Computed values

ordered Ga$_{0.5}$Al$_{0.5}$As [#164], Si$_{Ga}$, 1 out of 9 / r2SCAN+SOC / electronic DOS in a window of about ±0.4 eV centered on the Fermi energy: 0.308 states/eV per atom
MgTiPdIn [P4mm], Cd substituting for In, 1 in 8 / optB88-vdW / electronic DOS in a window of about ±0.4 eV centered on the Fermi energy: 0.810 states/eV per atom
In [#213] / GAM / electronic DOS in a window of about ±0.4 eV centered on the Fermi energy: 0.420 states/eV per atom
SnGeSi$_4$ [#156], neutral V$_{Si}$ (site 7 of 8), 36 atoms/cell / r2SCAN meta-GGA / electronic DOS in a window of about ±0.4 eV centered on the Fermi energy: 0.136 states/eV per atom
cubic Ti$_2$MgO$_4$, Mn$_{Ti}$, x_Mn = 6.25% / DFT (PBEsol) (remark: doubtful: the cells may differ in a second way, such as a distortion that only some of them made, so their differences needn't come from the stated change) / electronic DOS in a window of about ±0.4 eV centered on the Fermi energy: 0.490 states/eV per atom / spin polarization P close to the Fermi level: -11.48 %
SnZn$_3$Pt$_4$Ca$_2$ [#115] / HISS / electronic DOS in a window of about ±0.4 eV centered on the Fermi energy: 0.295 states/eV per atom
Rh5Sn3 [Cmmm], In substituting for Sn (8-fold site), 1 in 12 / r2SCAN meta-GGA / electronic DOS in a window of about ±0.4 eV centered on the Fermi energy: 0.541 states/eV per atom
WPt [Amm2], Co substituting for Pt (next to 4 Pt and 8 W), 1 in 18 / BEEF-vdW / electronic DOS in a window of about ±0.4 eV centered on the Fermi energy: 0.642 states/eV per atom
NbZrHf$_2$N$_4$ [#25], Ru$_{Nb}$, 1 out of 4 / r2SCAN+SOC / electronic DOS in a window of about ±0.4 eV centered on the Fermi energy: 0.301 states/eV per atom
Sc4As2SeS [P2/m], neutral N interstitial, 32-atom cell / BEEF-vdW / electronic DOS in a window of about ±0.4 eV centered on the Fermi energy: 0.398 states/eV per atom
InAg$_2$MgBa [#119], Cs$_{Ba}$, 1 out of 5 / HSE06 hybrid DFT / electronic DOS in a window of about ±0.4 eV centered on the Fermi energy: 0.460 states/eV per atom
IrMoV$_{14}$ [#123], neutral v$_{V}$ (site 3 of 5), 32 atoms/cell / EV93 / electronic DOS in a window of about ±0.4 eV centered on the Fermi energy: 1.254 states/eV per atom
PdTi$_2$Si$_2$ [#127], neutral V$_{Si}$, 30 atoms/cell / MS-B86bl / electronic DOS in a window of about ±0.4 eV centered on the Fermi energy: 0.628 states/eV per atom
Al$_2$Nb$_2$Ti$_3$C$_3$ [#166], neutral V$_{Nb}$, 40 atoms/cell / DFT-LDA / electronic DOS in a window of about ±0.4 eV centered on the Fermi energy: 0.429 states/eV per atom
Ru$_2$MoZr$_3$Si$_3$ [#8], Ta$_{Zr}$ (site 1 of 2), 1 out of 9 / WC / electronic DOS in a window of about ±0.4 eV centered on the Fermi energy: 0.398 states/eV per atom
OsMn$_4$Si [#10] / HSEsol / electronic DOS in a window of about ±0.4 eV centered on the Fermi energy: 0.569 states/eV per atom / spin polarization P close to the Fermi level: -30.76 % / max. atomic spin moment m$_s$: 3.783 Bohr magnetons